{"formula": "ordered Ca0.25Sr0.75S", "sg": "P4/mmm, No. 123", "case": "+3% (100) biaxial strain", "xc": "r2SCAN", "average volume per atom [Å³ per atom]": 28}
{"formula": "RaSnCl5F", "sg": "Cm, No. 8", "xc": "PBEsol", "θD^el [K]": 153.8}
{"formula": "CuPd2Al4", "sg": "Cmmm, No. 65", "xc": "PBEsol", "average volume per atom [Å³ per atom]": 15}
{"formula": "ordered Sn0.5Si0.125Ge0.375", "sg": "R3m, No. 160", "xc": "PET-OMAD-S (machine-learned potential)", "average volume per atom [Å³ per atom]": 28}
{"formula": "MgPbSe2", "sg": "P-3m1, No. 164", "xc": "r2SCAN", "average volume per atom [Å³ per atom]": 25}
{"formula": "RbZnInBr6", "sg": "P312, No. 149", "xc": "r2SCAN+D3(BJ)-ATM", "formation enthalpy [eV atom⁻¹]": -1.4}
{"formula": "VWCN", "sg": "P3m1, No. 156", "case": "-0.8% axial strain in the [11-20] direction", "xc": "r2SCAN", "average volume per atom [Å³ per atom]": 10}
{"formula": "bismuth oxysulfide (Bi2O2S)", "sg": "P-3m1, No. 164", "case": "+2% biaxial strain in (0001), no Poisson relaxation", "xc": "r2SCAN", "E_strained − E_unstrained [meV/atom]": 9.400, "mean in-plane normal stress in the tension-positive convention [GPa]": 4.145}
{"formula": "MgInAlS4", "sg": "I-4, No. 82", "xc": "optB88-vdW", "average electron effective mass [m_0]": 0.29}
{"formula": "Zr2Al", "sg": "I4/mcm, No. 140", "case": "constrained to the Zr2Si lattice", "xc": "HISS", "calculated band-gap energy [eV]": 0.0, "experiment": "unstrained Zr2Al (phase not stated): band gap 0 eV (metallic, no gap)"}
{"formula": "WIrRh2", "sg": "Cmcm, No. 63", "xc": "BEEF-vdW", "average volume per atom [Å³ per atom]": 15}
{"formula": "HgBeZn2S2Se2", "sg": "P2, No. 3", "xc": "LDA", "orientationally averaged effective hole mass (harmonic average) [m_0]": 0.256}